## YAg3Ge (P4mm)
DFT-HSE06 results
energy of formation: -0.25 eV/atom

## tetragonal Ti₃NbNi₂ (P4/mmm, tetragonal)
HSEsol results
volume: 14.3 Å³/atom

## rutile GeO₂, shear strain of +3% between the [001] and [100] directions
DFT-PBEsol results
lowest optical phonon at the zone centre (negative if imaginary): 146.9 cm⁻¹

## CaLa2Te3 (P-3m1), +5.4% shear strain between [0001] and [1-100]
DFT-r2SCAN results
density of states within about 0.2 eV of the Fermi level: 0.444 states/eV per atom
energy relative to the unstrained cell: 13.07 meV/atom
shear stress: 2.332 GPa

## triclinic Be₂Al₂Si₂P₅N (P1, triclinic)
DFT-PBEsol results
mean electron mass: 0.45 m_e

## orthorhombic Cd₃ZnTe₃S (Pmm2, orthorhombic), uniaxial strain ε = +2% along [001]
PET-OMat-S (machine-learned potential) results
remark: without LO-TO splitting
top optical phonon: 236 cm-1

## monoclinic Co₂SbAsS₂ (P2₁, monoclinic)
DFT (LDA) results
calculated band gap: 0.45 eV

## In2Al3GaAs4P2 (Cm), at 1 GPa
DFT-HSE06 results
calculated band gap: 1.46 eV